DFT results

ωB97X-D3(BJ) gives gaseous Ir(iPr-amd)(C2H4)⁺ (doublet, cation of: (N,N'-diisopropylacetamidinato)(ethylene)iridium) a shortest Ir–N bond length (central atom to ligand) of 1.888 Å, a longest Ir–N distance from the central atom to a ligand of 2.064 Å, a shortest Ir–C bond length (central atom to ligand) of 2.119 Å, a longest Ir–C distance from the central atom to a ligand of 2.132 Å, a smallest C2H4-Ir-N angle of 114 degrees and a largest C2H4-Ir-N angle of 178 degrees.